DFT results

We ran PBEsol on ordered BaSb$_{0.25}$As$_{0.75}$ [P1] and found that its enthalpy of formation is -1.0 eV atom⁻¹.